At the HSE06 level, a neutral Rh-on-Pt antisite in RhPt (P4/nmm) (in the rhodium-rich limit, using a cell of 32 atoms) (remark: doubtful: it includes the strain energy of another functional's geometry) shows a defect formation energy of 0.05 eV.